Calculated properties

## HfZr5Rh4Cu2 (I4mm), +1.5% biaxial strain in the (110) plane
HSE results
computed band gap: 0.00 eV

## SrAg5 (P6/mmm)
PET-OMat-S (machine-learned potential) results
lowest optical phonon at the zone centre (negative if imaginary): 44.90 cm⁻¹